Computed values

CaSi in Cmcm, Ca–Si vacancy pair by r2SCAN (remark: not checked against measurements; uses lower magnetic states in which it wasn't relaxed) -> binding energy (positive if they attract) (Si vacancy and Ca vacancy) 0.68 eV
elementary step CH2CN* + * → CHCN* + H* on Mo(110) by harmonic transition-state theory on r2SCAN+rVV10//rev-vdW-DF2 (remark: the same calculation in rev-vdW-DF2 missed its lab check on barriers) -> log10 of the forward rate constant in s⁻¹ (200 °C) 7.5, log10 of the forward rate constant in s⁻¹ (300 °C) 8.5, log10 of the forward rate constant in s⁻¹ (400 °C) 9.2, log10 of the backward rate constant in s⁻¹ (300 °C, per site at unit coverages) 4.2